First-principles data

[r²SCAN+U] MgZn4Co6O16 (#8): hole mass along the a-axis = 6.9 m₀, effective mass of holes in the b direction = 7.8 m₀
[DFT (r2SCAN)] ScNbRh2 (P4/mmm): mean net atomic charge of Sc from Bader analysis = 1.54 e, mean net atomic charge of Nb from Bader analysis = 1.12 e, mean net atomic charge of Rh from Bader analysis = -1.33 e
[DFT (r2SCAN)] CaAu2ZnAl2 (#164): B0 = 78 GPa
[DFT (r2SCAN)] YScAgIn (F-43m): mean net atomic charge of Y from Bader analysis = 1.56 e, mean net atomic charge of Sc from Bader analysis = 1.46 e, mean net atomic charge of Ag from Bader analysis = -1.35 e, mean net atomic charge of In from Bader analysis = -1.68 e